compound & symmetry & functional & result \\
\hline
Co$_{8}$Zr$_{3}$Sc & R3m, no. 160 & MACE-MPA-0 (machine-learned potential) & volume per atom 13.8 A^3/atom \\
C$_{8}$H$_{24}$N$_{6}$NiO$_{4}$ & P$\bar{1}$, no. 2 & rVV10 & largest atomic spin magnetic moment 1.476 μ_B \\